DFT results

Q: What does N12 give for hexagonal strontium platinum gallium germanide Sr3PtGa3Ge2 (No. 189) (remark: doubtful: it includes the strain energy of another functional's geometry)?
A: The formation energy per atom is -0.51 eV/atom.

Q: What does MS-B86bl give for tetragonal hafnium phosphide Hf4P5 (No. 87)?
A: The formation energy per atom is -1.06 eV/atom.

Task: estimate the GGA-PBEsol result for tetragonal intermetallic Pt12CoNi2 (No. 87).
Answer: formation energy per atom -0.03 eV/atom

Task: estimate the rVV10 result for Ti2NbTe6 (C2/m).
Answer: formation energy per atom -0.53 eV/atom

Q: What does r²SCAN-L give for tetragonal intermetallic Sr2PtAuAl12 (No. 139)?
A: The formation energy per atom is -0.43 eV/atom.

Q: What does DFT-LDA give for orthorhombic intermetallic Pd2In3Pb (No. 42)?
A: The formation energy per atom is -0.37 eV/atom.

Q: What does GGA-PBEsol give for hexagonal Fe6SiSnGe (No. 174)?
A: The formation energy per atom is -0.11 eV/atom.

Q: What does DFT-LDA give for an ultrathin sheet of monoclinic InGa3TeSe3 (No. 8) (1-layer) (remark: doubtful: it includes the strain energy of another functional's geometry)?
A: The formation energy per atom is -0.42 eV/atom.

Task: estimate the rev-vdW-DF2 result for monoclinic lanthanum yttrium silicide LaY3Si4 (No. 8) (remark: doubtful: it includes the strain energy of another functional's geometry).
Answer: formation energy per atom -0.80 eV/atom

Q: What does HSE give for tetragonal intermetallic Ta3Mo (No. 129) (remark: doubtful: it includes the strain energy of another functional's geometry)?
A: The formation energy per atom is -0.12 eV/atom.

Q: What does PET-OMat-S (machine-learned potential) give for trigonal Al2GaB3N6 (No. 157)?
A: The formation energy per atom is -0.81 eV/atom.

Q: What does HSE give for NbCoGe (F-43m) (remark: doubtful: it includes the strain energy of another functional's geometry)?
A: The formation energy per atom is -0.44 eV/atom.